{"compound": "Ta3W3C2N", "space_group": "P3", "method": "PBEsol", "ΔEf [eV per atom]": -0.48}